Compound	Space group	Method	N(EF) [per eV per atom]
Zr5MgSb3	No. 193	r2SCAN	0.49
AlZnCr4C2	No. 187	r2SCAN	0.49
Hf2ZnB2	Cmmm	r2SCAN	0.19
Pd7MnCa2P3	No. 119	r2SCAN	0.33
Sn3Au4CaSr2	No. 115	r2SCAN	0.45
Ni6AlSn	P4/mmm	r2SCAN	0.41
IrRuMg4La2	No. 38	r2SCAN	0.76
La4GeAs2Te	P2/m	r²SCAN+rVV10	0.15
Zn2AcCa	No. 225	r2SCAN	0.63
ZnNi2Ca2	No. 71	r2SCAN	0.51
Fe4VHf3	No. 123	r2SCAN	0.58
Al2PtHf2	No. 127	r2SCAN	0.32
Zn15Mg2La2	No. 166	r2SCAN	0.23
IrFePb2O8	No. 65	r2SCAN	0.061
Ag2Cu7Ca3	No. 166	r2SCAN	0.34
Zn2PdRh2NiMg2	No. 115	r2SCAN	0.36